Computed values

DFT-PBEsol gives NaAu$_{4}$Cd$_{2}$ [I4/mmm] a resistivity of a square wire of width 8 nm at 300 K of 27.9 micro-ohm cm.